Simulation summary

When MgAgInSe₂S (space group P1) is calculated with GGA-PBEsol, the average volume per atom is 26 Å3/atom. We ran r²SCAN on Hg3Be2S5 (space group R3m) (-3% uniaxial strain along [0001]) and found that its average volume per atom is 21 Å3/atom. We ran HSE06 on PbZn₄S₂Te₃ (space group Cm) and found that its average volume per atom is 28 Å3/atom. We ran optB88-vdW+U on Pu2O2S (space group P-3m1) (+2.4% uniaxial strain along [0001], other dimensions held) and found that its computed electronic band gap is 0.4 eV. We ran HSE06 on ZrCoGa₅ (space group P4/mmm) and found that its computed electronic band gap is 0.0 eV. We ran r²SCAN on CuAuSn₆ (space group R3̄) and found that its formation energy is 0.1 eV atom⁻¹. When ScNi₃B₂ (space group P6/mmm) is calculated with PET-OMat-S (machine-learned potential), the lowest Γ-point phonon frequency excluding acoustic modes (imaginary reported as negative) is 145.9 cm-1. We ran HSE06+BSE on CaSnO3 (space group R-3) (+1.5% shear strain between [0001] and [1-100]) and found that its n at 589 nm including e–h interaction is 2.012. When PrRhSi (space group P4/nmm) is calculated with PBEsol+SOC, the net magnetic moment μ is 0.8 μB per atom. When ZrPoTe (space group P6₃mc) is calculated with TM, the reflectance at 589 nm is 28.76 %, the refractive index at a wavelength of 589 nm is 2.595, the k at 589 nm is 1.284, the refractive index at a wavelength of 193 nm is 1.660 and the k at 193 nm is 1.647. We ran GGA-PBEsol on SnZn₅Se₅Te (space group P3m1) and found that its electronic density of states near the Fermi level (within about 0.4 eV) is 0.158 states/eV per atom. We ran WC on KZnCoH₆ (space group P312) and found that its computed electronic band gap is 1.7 eV.